Task: estimate the DD-RSH-CAM result for the point defect K_Hf in 1T-hafnium disulfide in P-3m1.
Answer: K–S nearest-neighbour bond length for charge +1 2.87 Å, K dopant offset from the lattice site at q = +1 2.34 Å, K–S nearest-neighbour bond length for charge -1 2.85 Å, K dopant offset from the lattice site at q = -1 1.87 Å, K–S nearest-neighbour bond length for charge -3 2.82 Å and K dopant offset from the lattice site at q = -3 0.05 Å